Computed values

A nearest-neighbor Hf_La–F_O pair in hexagonal La2O3 (#164) (charge -1, spin 1/2, on the O site with 6 La at a mean 2.73 Å, about C1 symmetry, nucleus: F with 5 La at 2.59 to 2.95 Å and 2 O at 2.92 to 2.97 Å, part of the defect, 2.76 Å from the atom with the most spin) was studied in HSE06 (remark: the cell is far too small for this state), where its net spin on the atom (in its Voronoi cell) equals 0.002 electrons.